When randomly placed Br atoms on Cu sites in Cu (Fm-3m) (2.9 per 100 lattice sites) is calculated with GGA-PBEsol, the typical d_NN(Br–Br) is 3.76 Å, the typical d_NN(Br→Cu) is 2.52 Å and the typical d_NN(Cu–Cu) is 2.48 Å.